First-principles data

Calculations on ZrTiTa4O8N4 (P-1) with r²SCANh yield a static dielectric constant of 24.7. With r²SCAN+rVV10, we obtain for Ge<sub>2</sub>Te<sub>3</sub> (P6<sub>3</sub>/mcm) (no spin) a cell volume per atom of 33.9 A^3/atom.